Computed values

Calculations on a C atom (in C9H21O3Ti; bonded to 3 H and C; one of 6 alike) of reacted Ti(OiPr)4 (split into C9H21O3Ti (on Mo and O) and C3H7O (on Mo)) on Mo(110), with half a layer of O in threefold hollows (2×1) (coverage 0.55 per nm²) with r2SCAN+rVV10 (remark: other products may be lower) yield a bond length C-H of 1.09 Å, a bond length C-C of 1.51 Å and a height above the adsorbate-free surface's top heavy atom of 2.8 Å.

Calculations on Ir substituting for Al (IrAl) in tetragonal Al<sub>2</sub>SbAs (P-4m2, no. 115) (an ordered alloy) with r2SCAN+rVV10 yield a distance from the Ir atom to its nearest neighbour, As (charge -1) of 2.43 Å and a displacement of the Ir atom from the lattice site (charge -1) of 0.26 Å.